Calculated properties

Calculations on the (010) surface of In2AlAs2Sb [Cm] (6.5 Å film) with HSE06 yield a surface energy σ of 0.57 J/m^2.
Calculations on a neutral As vacancy in InAlAsSb [Pmn21] (32-atom cell) with PBEsol yield a theoretical HOMO-LUMO energy gap ΔEHL of 0.000 eV.
With PBEsol, we obtain for InAg8Te6 [P1] (near configuration) (remark: doubtful: the cells may differ in a second way, such as a distortion that only some of them made, so their differences needn't come from the stated change) an E_int of the pair (< 0 for attraction) of -0.140 eV.
With HSE12s, we obtain for Se substituting for S in Ti5S4 [I4/m] (1 in 12) a D(E) averaged from about 0.4 eV below to about 0.4 eV above EF of 0.537 states/eV per atom.